Simulation summary

DFT (r2SCAN) gives Co2 Ni5 Sn1 (No. 139) (under an applied pressure of 10 GPa) a volume of 11 Å³/atom.